Simulation summary

formula; space group; system; method; remark; result
ordered Hf₀.₅Zr₀.₅S₀.₅Se₁.₅; -; neutral V_{Zr} in a sheet, calculated in a cell of 48 atoms; hybrid DFT (HSE06); doubtful; E_vac − E_VBM 6.4 eV
TaW3S6Se2; Pmm2; Br substituting for Se, 1 in 4; r²SCAN+D3(BJ); -; "unit-cell parameter a 3.237 Å; length of lattice vector b 12.54 Å; c-axis length 5.600 Å; average nearest-neighbor distance at the 3-coordinate dopant site 2.601 Å; relative change in mean atomic volume -0.084 %"
Y₂ScGa₂ intermetallic; P4/mbm, tetragonal; neutral V_{Ga}, vs. pure elements, 30 atoms/cell; DFT (LDA); doubtful: it includes the strain energy of another functional's geometry; E_f 2.3 eV
SrHfB₂C₂(112̄0) slab; P3̄m1, trigonal; 8.9 Å thin film; DFT (LDA); -; DOS within ~0.2 eV of E_F 0.357 states/eV per atom
Zr2Sn; I4/mmm; (110) surface, 13.1 Å film; DFT (r2SCAN); -; E_vac − E_F 4.1 eV
ordered Sn₀.₅Si₀.₅; P2₁, monoclinic; -; hybrid DFT (HSE06); -; "threshold energy for strong absorption (10 per micrometer) 1.461 eV; reflectivity at 589 nm 56.88 %; index of refraction n for 589 nm light 6.231; Im(ñ) at 589 nm 2.348; index of refraction n for 193 nm light 0.873; Im(ñ) at 193 nm 2.587"
Sn₃S₄Se₂; P3m1, trigonal; Cl_{Se} (site 1 of 2), 1/14 substitution; r²SCAN+D3(BJ); -; "unit-cell parameter a 3.714 Å; c-axis length 18.23 Å; average nearest-neighbor distance at the 3-coordinate dopant site 2.762 Å; relative change in mean atomic volume 0.178 %"
Rh₃Sn intermetallic; Pm3̄m, cubic; -; PBEsol+DMFT; -; "largest persistent d-electron local moment in the paramagnet 0.096 μB; maximum equal-time d-shell moment 1.231 μB; quasiparticle mass enhancement 1/Z 1.181"
ScIrGa₂ intermetallic; P2₁/m, monoclinic; (001) facet, 9.6 Å thin film; BEEF-vdW; -; theoretical bandgap 0.0 eV
chromium indium selenide (Cr₂InSe₄); I4₁/amd, tetragonal; Zn_{In}, 1/4 substitution; DFT-PBEsol; -; "DOS within ~0.4 eV of E_F 0.324 states/eV per atom; DOS spin polarization near E_F 32.38 %; total spin magnetic moment of the cell 25.31 μB; largest atomic spin magnetic moment 3.033 μB"
V₂AlFe₅ intermetallic; C222, orthorhombic; -; DFT (r2SCAN); doubtful; "DOS within ~0.4 eV of E_F 0.654 states/eV per atom; DOS spin polarization near E_F -47.99 %; largest atomic spin magnetic moment 2.551 μB"
V₇Ru intermetallic; I4/mmm, tetragonal; (100) facet, 6.3 Å thin film; DFT (r2SCAN); -; E_vac − E_F 4.8 eV